Calculated properties

[DFT (r2SCAN)] Li5Cd4 (space group No. 164): density = 4.849 g/cm3, mean nearest-neighbor separation = 2.837 Å, a = 4.712 Å, unit-cell edge length c = 8.627 Å, mean bond length between the Cd site and its 14 nearest neighbours = 3.071 Å
[DFT (r2SCAN)] MgAu2Zn (space group No. 123): density = 12.19 g/cm3, mean nearest-neighbor separation = 2.783 Å, a = 4.375 Å, unit-cell edge length c = 3.443 Å, mean bond length between the Au site and its 12 nearest neighbours = 2.887 Å
[DFT (r2SCAN)] Sn2PbSi (space group No. 12): density = 6.071 g/cm3, mean nearest-neighbor separation = 2.671 Å, a = 15.12 Å, b = 4.480 Å, unit-cell edge length c = 7.750 Å, ∠(a, c) of the conventional cell = 99.85 deg
[DFT (PBEsol)] NaPS2 (space group No. 15): density = 2.331 g/cm3, mean nearest-neighbor separation = 2.304 Å, a = 7.681 Å, b = 8.244 Å, unit-cell edge length c = 6.179 Å, ∠(a, c) of the conventional cell = 120.7 deg
[DFT (PBEsol)] Zr2TiPtSi4 (space group No. 6): density = 7.055 g/cm3, mean nearest-neighbor separation = 2.532 Å, a = 5.230 Å, b = 3.804 Å, unit-cell edge length c = 6.409 Å, ∠(a, c) of the conventional cell = 96.93 deg
[DFT (r2SCAN)] Ti2CB (space group No. 164): density = 4.546 g/cm3, mean nearest-neighbor separation = 2.186 Å, a = 3.100 Å, unit-cell edge length c = 15.61 Å, mean bond length between the B site and its 6 nearest neighbours = 2.260 Å
[DFT (r2SCAN)] TaNbV10 (space group No. 12): density = 7.696 g/cm3, mean nearest-neighbor separation = 2.568 Å, a = 12.93 Å, b = 4.292 Å, unit-cell edge length c = 7.441 Å, ∠(a, c) of the conventional cell = 125.1 deg
[r2SCAN+D3(BJ)] cadmium(II) fluoride (CdF2) (space group No. 156): density = 6.214 g/cm3, mean nearest-neighbor separation = 2.253 Å, a = 3.583 Å, unit-cell edge length c = 10.84 Å, mean bond length between the F site and its 3 nearest neighbours = 2.259 Å [experiment: CdF2 (Fm-3m): density = 6.39 g/cm³]
[DFT (r2SCAN)] TiNb2N3 (space group No. 8): density = 7.284 g/cm3, mean nearest-neighbor separation = 2.183 Å, a = 7.584 Å, b = 2.935 Å, unit-cell edge length c = 5.801 Å, ∠(a, c) of the conventional cell = 103.2 deg
[DFT (r2SCAN)] Mo4Ru (space group No. 87): density = 10.54 g/cm3, mean nearest-neighbor separation = 2.665 Å, a = 6.988 Å, unit-cell edge length c = 3.127 Å, mean bond length between the Ru site and its 14 nearest neighbours = 2.892 Å
[DFT (r2SCAN)] In5GaN5As (space group No. 156): density = 6.580 g/cm3, mean nearest-neighbor separation = 2.147 Å, a = 3.563 Å, unit-cell edge length c = 18.11 Å, mean bond length between the N site and its 4 nearest neighbours = 2.153 Å
[DFT (PBEsol)] WPt5 (space group No. 189): density = 21.34 g/cm3, mean nearest-neighbor separation = 2.745 Å, a = 4.794 Å, unit-cell edge length c = 4.534 Å, mean bond length between the Pt site and its 12 nearest neighbours = 2.772 Å